r2SCAN run on AlScO3 (R32) (remark: doubtful) finished: directionally averaged hole effective mass (harmonic mean) = 1.765 m_0
PBEsol run on CaCd2ZnSe4 (R3m) finished: directionally averaged hole effective mass (harmonic mean) = 0.445 m_0
r2SCAN run on VCu3S3Se (R3m) finished: directionally averaged hole effective mass (harmonic mean) = 0.684 m_0
MS0 run on LuNaTe2 (R-3m) finished: directionally averaged hole effective mass (harmonic mean) = 0.321 m_0
r2SCAN run on Zn2AlPN4 (I-4) finished: directionally averaged hole effective mass (harmonic mean) = 1.159 m_0
rVV10 run on PtTeI2 (P21/m) finished: directionally averaged hole effective mass (harmonic mean) = 0.865 m_0, modulus of rigidity (Hill average) = 8.49 GPa, Hill-averaged Young's modulus = 22.33 GPa, νH = 0.315
HISS run on Au2Cs4HCl (P2/m) finished: directionally averaged hole effective mass (harmonic mean) = 0.722 m_0, modulus of rigidity (Hill average) = 5.10 GPa, Hill-averaged Young's modulus = 13.01 GPa, νH = 0.276, aggregate compressional wave velocity VP = 1.909 km/s, aggregate shear-wave velocity VS = 1.061 km/s
r2SCAN run on Zn2Hg2Se3Te (C2) finished: directionally averaged hole effective mass (harmonic mean) = 0.108 m_0, modulus of rigidity (Hill average) = 20.15 GPa, Hill-averaged Young's modulus = 53.70 GPa, νH = 0.333, aggregate compressional wave velocity VP = 3.430 km/s